{"compound": "Y₁₅FeO₁₆(O₂)₈", "space_group": "Cm, monoclinic", "method": "r2SCAN", "growth of the moments for 1% more volume [%]": 0.01}